First-principles data

1. C in Fd-3m, Pd on C's site, net spin 1 μB at charge +1 and 2 μB at charge 0: HISS (remark: the spin is unsure; this method missed its lab check) (+/0) thermodynamic transition level above the valence band edge 2.51 eV, donor ionization energy (+/0) 3.51 eV
2. In-Ga-Zn oxide (amorphous, 3:2:1 metal atomic ratio), O atom (bonded to 2 In and 2 Ga; 2.68 Å from the defect) at an O vacancy holding one H (charge +1; as H on metal; the missing O was bonded to 1 In, 2 Ga and 1 Zn; nearest metals Ga at 1.9 Å, In at 2.4 Å, Zn at 2.5 Å, Ga at 2.6 Å and Ga at 3.5 Å): r2SCAN meta-GGA (remark: such values missed their lab check; a learned potential made the glass) nuclear quadrupole coupling constant C_Q of ¹⁷O 3.25 MHz, quadrupolar asymmetry 0.53
3. surface of amorphous HfO2, initially bare, where 0.8 O per nm² are each replaced by 2 Br, recoil ejection of HfBr from the surface, E_kick = 20.77 eV away from the surface along its normal, on HfBr as a whole incl. bridging ligands, single run, 5 Hf-O and 1 Br-Hf anchoring bonds, Hf 1.65 Å below the topmost atom, 1.19 nm² cell, 0 K, fragment tracked as kicked atoms with attached ligands, dissociated ones removed: r²SCAN molecular dynamics (remark: a learned potential made the glass) force opposing the fragment's departure at 119.21 fs 2.70 eV/Å, force opposing the fragment's departure at 145.34 fs -1.49 eV/Å, force opposing the fragment's departure at 172.34 fs 4.89 eV/Å, force opposing the fragment's departure at 205.34 fs 4.58 eV/Å, force opposing the fragment's departure at 249.28 fs 0.12 eV/Å, force opposing the fragment's departure at 291.28 fs 3.47 eV/Å
4. a-InGaZnO4 with 6.9 surface OH sites per nm², loss peak (mostly the O-H stretch of hydrogen-bonded OH bonded to Ga and In; the lower in wavenumber of 2 such) in the infrared difference spectrum (after less before, reacting groups only, field normal to the surface, 20 cm-1 line width) of the step O-H* + O-SiH2(NEt2)* → (O)2SiH2* + HNEt2 (earlier: SiH2(NEt2)2 binds at O-H and loses NEt2 as HNEt2), 1.2 nm² per periodic cell: r²SCAN+rVV10 (remark: not checked against measurements; one small patch, and a learned potential made the glass; the product may have lower forms) IR band strength lost per cell, taken as that of one line with the same peak amplitude 230 km/mol
5. rearranged form of bare C54-TiSi2(001), after adsorbing 15.3 S per nm², reaction S(g) → S(surface), 1.57 nm² cell: rev-vdW-DF2//r²SCAN+rVV10 (remark: not checked against measurements; a rebuilt layer, which a real surface needn't reach) ΔEr averaged over coverage from 0 to this value -4.50 eV
6. In-Zn-O in the amorphous phase (In:Zn at. ratio 1:5), Zn atom (bonded to 4 O; 3.37 Å from the defect) at an O vacancy (charge 0; the missing O was bonded to 1 In and 3 Zn; nearest metals Zn at 1.7 Å, Zn at 1.9 Å, Zn at 2.0 Å, In at 2.6 Å and Zn at 3.1 Å): r2SCAN meta-GGA (remark: such values missed their lab check; a learned potential made the glass; it may ionize in a larger cell) ⁶⁷Zn C_Q -7.6 MHz, quadrupolar asymmetry 0.74
7. the reaction CH2CHCH* → C2H2* + CH2* on Al-terminated NiAl(100): harmonic transition-state theory on optB88-vdW//rev-vdW-DF2 (remark: the same calculation in rev-vdW-DF2 missed its lab check on barriers) log₁₀ of the forward rate constant kf (s⁻¹) at 200 °C 0.7, log₁₀ of the forward rate constant kf (s⁻¹) at 300 °C 3.0, log₁₀ of the forward rate constant kf (s⁻¹) at 400 °C 4.5, log10 kb (s⁻¹ per site, unit coverages) at 300 °C -1.9
8. Ge in place of Ga at the 180° domain wall on (21-30) in wurtzite GaN, an IDB* with a kink every 2½ cells, whose step moves those kinks, charge +1, one defect per 87 Å² of wall: r²SCAN on r²SCAN+rVV10 geometries (remark: not checked against measurements) pristine-wall migration barrier for the same area of wall 1.135 eV